Computed values

Task: estimate the r2SCAN result for Th₂Zr₂Ir [I4/mmm].
Answer: density 11.15 g cm⁻³, E_hull (compound itself excluded from the hull) 232 meV/atom, cohesive energy (E_coh) 6.31 eV/atom and density of states at the Fermi energy 0.79 per eV per atom

Task: estimate the r2SCAN+rVV10 result for Fm-3m CaS(100) on I4/mmm Sr2TiO4(001), fit 2.
Answer: interfacial work of separation 0.476 J m⁻², closest atomic contact across the interface 2.27 Å and interface dipole Δ 0.795 eV

Task: estimate the r2SCAN with HSE06 band edges result for the GaP(110)–Na interface (remark: this method failed a lab check: a barrier's change between two contacts on one III–V crystal; this method failed a lab check: a barrier's change between two nitrides or other such compounds on Si or Ge).
Answer: barrier height ΦBn 1.03 eV and barrier height ΦBp 1.21 eV
Measurements on Na on GaP find a Schottky barrier for holes of 1.1 eV ((110) face, laterally homogeneous, image-force corrected, I/V).

Q: What does a dielectric-dependent hybrid with spin–orbit coupling give for the junction between Sr₀.₅Pb₀.₅GeO₃ and NaSbO₃, strained to CaTiO₃ (001)?
A: The valence band offset of Sr₀.₅Pb₀.₅GeO₃ with respect to NaSbO₃ is 1.93 eV, the theoretical band gap of Sr₀.₅Pb₀.₅GeO₃ is 1.28 eV and the theoretical band gap of NaSbO₃ is 3.93 eV.

Task: estimate the r2SCAN+rVV10 result for Fm-3m BaO(100) on F-43m GaAs(100), fit 2.
Answer: interfacial work of separation 1.19 J m⁻², closest atomic contact across the interface 1.91 Å and interface dipole Δ -2.77 eV

Q: What does r2SCAN+rVV10 with HSE06 band edges give for orthorhombic CaTiO₃(010) with a cubic BaO(100) overlayer?
A: The valence band offset of BaO with respect to CaTiO₃ is 0.544 eV and the conduction band offset of BaO with respect to CaTiO₃ is -0.156 eV.

Q: What does r2SCAN+rVV10 give for bcc Li(110) deposited on rhombohedral B(101̄1)?
A: The closest atomic contact across the interface is 2.09 Å.

Q: What does r2SCAN+rVV10 give for orthorhombic ZrPtGe(001) deposited on cubic NaCl(100), fit 2 (remark: this method failed a lab check: work of separation)?
A: The interfacial work of separation is 0.596 J m⁻².